Simulation summary

Within r2SCAN on HSE06 geometries, C at the O position (C(O)) in wurtzite ZnO (space group P6₃mc) (charge -1, spin 1/2, about C1 symmetry, nucleus: Zn with 1 C at 1.97 Å and 3 O at 2.00 to 2.04 Å, 1.97 Å from the atom with the most spin) is found to have a quadrupole coupling eQVzz/h of ⁶⁷Zn of -15.3 MHz and a net spin on the atom (in its Voronoi cell) of 0.055 electrons.